First-principles data

| Compound | Symmetry | Case | Functional | Result |
|---|---|---|---|---|
| Pd₃Ta₂ (110) | I4/mmm | t_film = 4.0 Å | PBEsol | surface energy 2.39 J/m2 |
| CdMgSSe | P4/mmm | - | PBEsol | lowest optical phonon at the zone centre (negative if imaginary) 62.22 cm⁻¹ |
| BeAg2SnTe4 | I-42m | (100) surface, 12.1 Å film | SOGGA | ionization energy 4.87 eV |
| AlSc₃N₄ | Pmmm | Ti_Sc center (site 2 of 2), 1 out of 12 | r²SCAN | lattice constant a 3.082 Å; lattice constant b 4.426 Å; lattice constant c 6.166 Å; mean distance from the doped site to its 6 nearest neighbours 2.126 Å; change in volume per atom -1.504 % |
| terlinguaite (Hg₂OCl) | - | V_Hg⁰ center (5-fold site), 32 atoms per supercell | r²SCAN | calculated widest gap near the Fermi level 1.210 eV; calculated gap between filled and empty levels 1.210 eV |
| MnBaCO₃F₂ | P6₃/m | - | PBEsol+DMFT | largest lasting moment of a d shell in the paramagnet 4.879 μB; largest instantaneous moment of a d shell 4.891 μB |
| SnCa₂Te₃ (112̄0) | P3̄m1 | t_film = 13.4 Å | PET-OMat-S (machine-learned potential) | surface energy 0.43 J/m2 |
| Pt₂SSe₂Te | Pm | - | rVV10 | density of states within about 0.4 eV of the Fermi level 0.303 states/eV per atom |